Calculated properties

elemental sulfur in C2/m, No. 12 / r2SCAN / D(E) averaged from about 0.2 eV below to about 0.2 eV above E_F 0.354 states/eV per atom / mean Fermi speed 4.972 10⁵ m/s
ZnNiNb₃ in I4mm, No. 107, -0.8% uniaxial strain along [100] / PBE / D(E) averaged from about 0.2 eV below to about 0.2 eV above E_F 0.705 states/eV per atom / E_strained − E_unstrained 0.448 meV per atom / uniaxial stress (tension positive) -0.946 GPa
PtTiSiGe in Pmn2₁, No. 31 / PBEsol / D(E) averaged from about 0.2 eV below to about 0.2 eV above E_F 0.415 states/eV per atom
MoNbN₂ in P-3m1, No. 164, at 15 GPa / r2SCAN / D(E) averaged from about 0.2 eV below to about 0.2 eV above E_F 0.349 states/eV per atom
CuOsZr₂ in P4/mmm, No. 123 / PBE / D(E) averaged from about 0.2 eV below to about 0.2 eV above E_F 0.806 states/eV per atom / mean Fermi speed 3.231 10⁵ m/s
NbHf in C2/m, No. 12 / PBEsol / D(E) averaged from about 0.2 eV below to about 0.2 eV above E_F 1.160 states/eV per atom
NiMoP in P-62m, No. 189, on the lattice of MnNiP / PBE / D(E) averaged from about 0.2 eV below to about 0.2 eV above E_F 0.709 states/eV per atom
CrMoW₂N₄ in P-3m1, No. 164, +1.5% uniaxial strain along [11-20], other dimensions held / r2SCAN (remark: doubtful) / D(E) averaged from about 0.2 eV below to about 0.2 eV above E_F 0.430 states/eV per atom